Calculated properties

Task: estimate the r²SCAN on HSE06 geometries result for a substitutional W impurity at the Hf site (W_Hf) in HfO2 in No. 29 (charge -3, spin 1/2, about C1 symmetry, nucleus: Hf with 8 O at 2.03 to 2.86 Å, 3.7 Å from the atom with the most spin) (remark: the electron may be partly the host's own).
Answer: net spin within the atom's Voronoi cell 0.006 electrons